{"compound": "MgPb3Sn2Te6", "space_group": "#12", "method": "DFT-HSE06", "computed electronic band gap [eV]": 0.91}